Computed values

compound & space group & case & method & result \\
\hline
GeHf₂ & I4/mcm & -1% (001) biaxial strain & PBEsol & electronic density of states near the Fermi level (within about 0.2 eV) 0.417 states/eV per atom; E_strained − E_unstrained 3.670 meV atom⁻¹; mean biaxial stress (tension positive) -3.154 GPa \\
TiNi5Al4 & P4/mmm & on the lattice of ScNi5Al4 & PBEsol & electronic density of states near the Fermi level (within about 0.2 eV) 0.685 states/eV per atom \\
Hf₂S₂Se₄Ti & P3m1 & (0001) in-plane biaxial strain of -4.5%, no out-of-plane cell relaxation & MGGAC & electronic density of states near the Fermi level (within about 0.2 eV) 0.107 states/eV per atom \\
GeSe₂ & P4₂/mnm & - & PBEsol & electronic density of states near the Fermi level (within about 0.2 eV) 0.480 states/eV per atom \\
AlAuN₂Zr₄ & P6̄m2 & - & WC & electronic density of states near the Fermi level (within about 0.2 eV) 0.514 states/eV per atom \\
AlIr₃Ti₂ & P4/mmm & - & HISS & electronic density of states near the Fermi level (within about 0.2 eV) 0.311 states/eV per atom \\
CuLiTi₄ & Cmmm & - & SCAN+rVV10 & electronic density of states near the Fermi level (within about 0.2 eV) 0.681 states/eV per atom \\
MgY3C & Pm-3m & +3% uniaxial strain along [110], other dimensions held & r2SCAN & electronic density of states near the Fermi level (within about 0.2 eV) 1.206 states/eV per atom; E_strained − E_unstrained 8.235 meV atom⁻¹; uniaxial tensile stress (negative in compression) 3.525 GPa \\
AgIn₃Rh₂ & P4/mmm & - & SOGGA11 & electronic density of states near the Fermi level (within about 0.2 eV) 0.448 states/eV per atom \\
AgCu₃Ru₂ & Amm2 & under 1.5 GPa & HSE06 & electronic density of states near the Fermi level (within about 0.2 eV) 0.652 states/eV per atom \\
LaIr2B2N & I4/mmm & +1.6% uniaxial strain along [001] & LDA & electronic density of states near the Fermi level (within about 0.2 eV) 0.205 states/eV per atom; E_strained − E_unstrained 2.427 meV atom⁻¹; uniaxial tensile stress (negative in compression) 4.011 GPa \\
CdMnV & I4mm & - & SCAN+rVV10 & electronic density of states near the Fermi level (within about 0.2 eV) 0.489 states/eV per atom; mean carrier speed at the Fermi energy 1.944 10⁵ m/s \\